Simulation summary

Task: estimate the DFT-r2SCAN result for SrPd2SnP (P4/nmm).
Answer: electric field gradient Vzz at Sr 1.86 ×10²¹ V/m², EFG asymmetry parameter η at the Sr site 0.00, abs(CQ) for Sr 13.7 MHz, highest zero-field quadrupole resonance frequency of the Sr nuclei 2.28 MHz, electric field gradient Vzz at Sn -13.8 ×10²¹ V/m² and EFG asymmetry parameter η at the Sn site 0.00

Q: What does DFT-r2SCAN give for Pt3GeSi2 (P21/m)?
A: The density of states at the Fermi level is 0.26 per eV per atom.

Q: What does DFT-r2SCAN give for Y4PS3 (Cmmm)?
A: The Y 4d electron count per atom (filled states) is 2.1, the P 3p electron count per atom (filled states) is 3.9, the DOS-weighted average of E − EF over occupied P 3p states is -3.63 eV, the S 3p electron count per atom (filled states) is 4.7 and the DOS-weighted average of E − EF over occupied S 3p states is -5.43 eV.

Task: estimate the DFT-r2SCAN result for Sr3Ag4Ge2 (C2/m).
Answer: modulus of rigidity 20.2 GPa, Young's modulus E 52.9 GPa, Poisson coefficient 0.31, crystallographic density Dx 5.90 g cm⁻³, inverse volume compressibility 44.1 GPa and elastic anisotropy (universal index) 0.56

Q: What does r2SCAN+rVV10 give for AuRhTe4 (P2/m)?
A: The Au-5d N(EF) per eV per Au atom is 0.11, the Rh-4d N(EF) per eV per Rh atom is 0.24, the Te-5s N(EF) per eV per Te atom is 0.016 and the Te-5p N(EF) per eV per Te atom is 0.22.

Q: What does r2SCAN+rVV10 give for La4BiSb2 (I-42d)?
A: The Bi 6p electron count per atom (filled states) is 3.6, the DOS-weighted average of E − EF over occupied Bi 6p states is -2.45 eV, the Sb 5s electron count per atom (filled states) is 1.5, the DOS-weighted average of E − EF over occupied Sb 5s states is -9.30 eV, the Sb 5p electron count per atom (filled states) is 3.6 and the DOS-weighted average of E − EF over occupied Sb 5p states is -2.58 eV.

Task: estimate the r2SCAN+rVV10 result for ZnMnTe2 (P-4m2).
Answer: maximum integrated spin magnetization within an atomic sphere 4.31 μB

Q: What does DFT-r2SCAN give for AuHf4S8 (F-43m)?
A: The Au-5d N(EF) per eV per Au atom is 0.035, the Hf-5d N(EF) per eV per Hf atom is 0.68 and the S-3p N(EF) per eV per S atom is 0.060.

Task: estimate the DFT-r2SCAN result for rhodium monophosphide (RhP) (Pnma).
Answer: spectral reflectance R(λ) at 450 nm 49 %, spectral reflectance R(λ) at 550 nm 45 %, spectral reflectance R(λ) at 633 nm 42 % and spectral reflectance R(λ) at 650 nm 41 %

Task: estimate the DFT-r2SCAN result for La2MgPd4Sb3 (P-4m2).
Answer: spectral reflectance R(λ) at 450 nm 42 %, spectral reflectance R(λ) at 550 nm 44 %, spectral reflectance R(λ) at 633 nm 45 % and spectral reflectance R(λ) at 650 nm 45 %

Q: What does DFT-r2SCAN give for Ti8CoAl2 (Immm)?
A: The abs(CQ) for Al is 3.09 MHz and the highest zero-field quadrupole resonance frequency of the Al nuclei is 0.844 MHz.

Task: estimate the DFT-r2SCAN result for Cs3Sr2CaF9 (P-3m1).
Answer: energy above the ground-state hull 13 meV atom⁻¹, energy of cohesion 4.74 eV/atom and crystallographic density Dx 4.25 g cm⁻³

Task: estimate the DFT-r2SCAN result for CsCaHfF7 (Cmcm).
Answer: me* 1.30 m0

Task: estimate the r2SCAN+rVV10 result for Ba2HfAs3 (Cmcm).
Answer: mean Bader atomic volume of barium 28.8 Å3, mean Bader atomic volume of hafnium 15.7 Å3 and mean Bader atomic volume of arsenic 35.5 Å3

Q: What does DFT-HSE06 give for Fr2Sn(NH2)6 (P-3)?
A: The theoretical Eg is 3.68 eV.

Task: estimate the DFT-r2SCAN result for La4Pd12Sn (Im-3m).
Answer: Sn 5s electron count per atom (filled states) 1.3, DOS-weighted average of E − EF over occupied Sn 5s states -8.28 eV, Sn 5p electron count per atom (filled states) 2.8 and DOS-weighted average of E − EF over occupied Sn 5p states -3.08 eV